First-principles data

crystal, case, theory, E_surf [J m-2]
lautite (CuAsS), (100) slab, r²SCAN, 0.46